First-principles data

With DD-PBE0 on HSE06 geometries, we obtain for a native O interstitial (O_i) in cubic Y2O3 (Ia-3) (charge -1, spin 1/2, about C1 symmetry, nucleus: Y with 6 O at 2.24 to 2.32 Å, 3.96 Å from the atom with the most spin) (remark: this charge is never the stable one; the isotropic part lacks core polarization) an isotropic hyperfine constant a of yttrium-89 of -0.91 MHz and an axial component b of the ⁸⁹Y hyperfine tensor (where A∥ = a + 2b) of -0.68 MHz.